Calculated properties

| formula | symmetry | case | functional | range of ¹²¹Sb isomer shifts across sites [mm/s] | ¹²¹Sb quadrupole coupling constant [mm/s] |
|---|---|---|---|---|---|
| ScSbO₂ | R3̄m | element: Sb | DFT-r2SCAN | 0.00 | 20.53 |
| Li₃LaSb₂ | P3̄m1 | element: Sb | DFT-r2SCAN | 0.00 | 0.57 |